ZnTl2Se4 [I-42m] / r2SCAN / formation enthalpy: -0.42 eV/atom
CaMn2O8 [P-3m1] / vdW-DF2 / formation enthalpy: -1.94 eV/atom